Computed values

Aluminum atoms randomly occupying silicon lattice sites in titanium disilicide [Fddd] (11.9 per 100 lattice sites, or 18% of the Si sites, atoms at rest, averaged over directions) was studied in r²SCAN + Kubo-Greenwood on PBEsol geometries, where its ρ_res equals 29.4 μΩ cm and its ρ_res/c (c = defect concentration) equals 2.5 μΩ cm per % of sites.
Within PBEsol + Kubo-Greenwood, indium atoms randomly occupying aluminum lattice sites in aluminum [Fm3̄m] (25.0 per 100 lattice sites, atoms at rest, averaged over directions) (remark: a cell changed shape, which a film might not allow) is found to have a ρ_res of 5.3 μΩ cm and a ρ_res/c (c = defect concentration) of 0.21 μΩ cm per % of sites.
Within r²SCAN + Kubo-Greenwood on PBEsol geometries, argon atoms randomly occupying scandium lattice sites in scandium trialuminide [Pm3̄m] (5.8 per 100 lattice sites, or 23% of the Sc sites, atoms at rest, averaged over directions) (remark: over 15% unsure, as the sampled cells differ; many defects may have changed form on relaxing) is found to have a ρ_res of 72.9 μΩ cm and a ρ_res/c (c = defect concentration) of 13 μΩ cm per % of sites.
Platinum atoms randomly occupying molybdenum lattice sites in molybdenum [Im3̄m] (12.0 per 100 lattice sites, atoms at rest, averaged over directions) was studied in r²SCAN + Kubo-Greenwood on PBEsol geometries, where its ρ_res equals 55.7 μΩ cm and its ρ_res/c (c = defect concentration) equals 4.6 μΩ cm per % of sites.
Within r²SCAN + Kubo-Greenwood on PBEsol geometries, rhodium atoms randomly occupying ruthenium lattice sites in ruthenium [P6₃/mmc] (6.2 per 100 lattice sites, atoms at rest, averaged over directions) is found to have a ρ_res of 2.7 μΩ cm and a ρ_res/c (c = defect concentration) of 0.43 μΩ cm per % of sites.
Within LDA + Kubo-Greenwood on PBEsol geometries, tantalum atoms randomly occupying zirconium lattice sites in zirconium nitride [Fm3̄m] (12.0 per 100 lattice sites, or 24% of the Zr sites, atoms at rest, averaged over directions) (remark: spin-orbit coupling, which is left out, could raise it) is found to have a ρ_res of 7.2 μΩ cm and a ρ_res/c (c = defect concentration) of 0.60 μΩ cm per % of sites.
Tantalum atoms randomly occupying hafnium lattice sites in hafnium nitride [Fm3̄m] (12.0 per 100 lattice sites, or 24% of the Hf sites, atoms at rest, averaged over directions) was studied in LDA + Kubo-Greenwood on PBEsol geometries, where its ρ_res equals 20.6 μΩ cm and its ρ_res/c (c = defect concentration) equals 1.7 μΩ cm per % of sites.
Within PBEsol + Kubo-Greenwood, random substitution of rhodium by vanadium in rhodium [Fm3̄m] (12.0 per 100 lattice sites, atoms at rest, averaged over directions) is found to have a ρ_res of 29.1 μΩ cm and a ρ_res/c (c = defect concentration) of 2.4 μΩ cm per % of sites.